{"formula": "CuIrO4", "sg": "Cmmm", "xc": "r2SCAN", "maximum local moment m_max [Bohr magnetons]": 0.67, "net magnetization [T]": 0.00, "magnitude of the spin polarization at the Fermi level [%]": 0.00, "energy of the lowest non-ferromagnetic order relative to the ferromagnetic state [meV per magnetic atom]": -33}